Calculated properties

Compound  Method  Remark  Thermodynamic threshold energy at 0 K [eV]
dissociative attachment process e + SnH2F → F⁻ + SnH2 in the gas phase  r2SCAN-D4//ωB97X-D3(BJ)  not checked against measurements  0.78
gas-phase dissociative ionization e⁻ + InHMe → InH⁺ + CH3 + 2 e⁻  r2SCAN-D4//ωB97X-D3(BJ)  not checked against measurements  8.99
gas-phase dissociative electron attachment e⁻ + Te(iPr)Cl → Te(iPr)⁻ + Cl  PBE0-D3(BJ)//ωB97X-D3(BJ)  not checked against measurements  1.01
gas-phase dissociative ionization e⁻ + SiEt2Cl → SiEtCl⁺ + C2H5 + 2 e⁻  r2SCAN-D4//ωB97X-D3(BJ)  not checked against measurements  10.39
gas-phase ion-pair formation e⁻ + AlH(NEt2) → AlH⁻ + NEt2⁺ (rearranged) + e⁻  B2GP-PLYP-D3(BJ)//ωB97X-D3(BJ)  not checked against measurements  7.45
dissociative ionization of gaseous IrOCl into IrCl + O⁺ + 2 e⁻ by electron impact  B2GP-PLYP-D3(BJ)//ωB97X-D3(BJ)  not checked against measurements  19.24
gas-phase ion-pair formation e⁻ + PH2(iPr) → PH(iPr)⁺ (rearranged) + H⁻ + e⁻  B2GP-PLYP-D3(BJ)//ωB97X-D3(BJ)  not checked against measurements  10.63
gas-phase ion-pair formation e⁻ + NbEtF4 → NbF4⁻ + C2H5⁺ + e⁻  B2GP-PLYP-D3(BJ)//ωB97X-D3(BJ)  not checked against measurements  8.74